{"compound": "gas-phase reaction e + SbOF → SbF + O⁺ + 2e", "method": "PBE0-D3(BJ)//ωB97X-D3(BJ)", "remark": "not checked against measurements", "0 K thermochemical limit for the reaction [eV]": 18.33}
{"compound": "low-cristobalite SiO2 (101) facet terminated by single silanols at 4.9/nm²", "system": "Ti atom (bonded to 4 Br, and to O of the surface) of intact adsorbed TiBr4, coverage 0.61 per nm²", "method": "r2SCAN+rVV10", "minimum Ti–Br bond length [Å]": 2.34, "longest Ti–Br bond length [Å]": 2.40, "Ti–O bond length to the surface [Å]": 2.24, "height relative to the topmost heavy atom of the surface before adsorption [Å]": 2.2}
{"compound": "SiHI* on Si-terminated TiSi2(021) (C49 phase, cell with a < c < b)", "method": "optB88-vdW//rev-vdW-DF2", "remark": "the same calculation in rev-vdW-DF2 missed its lab check", "reaction energy to form it from the gases SiH4, HI and H2 [eV]": -1.51}
{"compound": "neutral Si atom interacting with a neutral Cl atom in vacuum", "system": "lowest electronic state found, head-on collision, by centre-of-mass energy", "method": "scalar-relativistic CCSD(T)", "remark": "not checked against measurements", "turning-point distance for a collision energy of 1000 eV [Å]": 0.4222, "turning-point distance for a collision energy of 3000 eV [Å]": 0.2564}
{"compound": "the reaction MoH2Cp2* + O* → MoH2(Cp)* + cyclo[CH(O)CHCHCHCH]* on Mo(110)", "method": "rev-vdW-DF2", "remark": "this method puts whole depositions too far uphill", "energy of reaction with all species adsorbed separately [eV]": -0.31}
{"compound": "antipolar orthorhombic (Pbca) ZrO2 with Y on 6.25% of the cation sites, Sc on 6.25% of the cation sites and compensating vacancies on 3.12% of the O sites", "system": "stress-free, one quasi-random Zr28Y2Sc2O62 cell", "method": "r2SCAN+rVV10", "Y effective coordination number": 6.7, "average bond distance of Y to its bonded neighbors [Å]": 2.282, "Zr effective coordination number": 6.6, "average bond distance of Zr to its bonded neighbors [Å]": 2.142, "Sc effective coordination number": 6.3, "average bond distance of Sc to its bonded neighbors [Å]": 2.142}
{"compound": "Lu2Ni3Si5", "space_group": "Ibam", "system": "r2SCAN structure, axes c < a < b", "method": "r2SCAN with spin–orbit coupling", "⟨vF⟩ [×10⁵ m/s]": 5.44}
{"compound": "β-trisilicon tetranitride", "system": "complex of carbon incorporated on the silicon sublattice and hydrogen at an interstitial site, net spin 1 μB at charge 0 and 0 μB at charge -1, in a metastable form at charge 0", "method": "DD-r2SCAN", "remark": "it has rearranged away from the named sites; one charge is never the lowest (negative U); such values missed their lab check", "lattice relaxation energy in charge state 0, starting from the relaxed structure of charge state -1 [eV]": 0.95, "Huang–Rhys factor in charge state 0, starting from the geometry of charge state -1": 12, "effective phonon frequency ħΩ for charge state 0 in the 0/-1 configuration coordinate diagram [meV]": 74, "lattice relaxation energy in charge state -1, starting from the relaxed structure of charge state 0 [eV]": 1.01, "Huang–Rhys factor in charge state -1, starting from the geometry of charge state 0": 11, "effective phonon frequency ħΩ for charge state -1 in the 0/-1 configuration coordinate diagram [meV]": 83}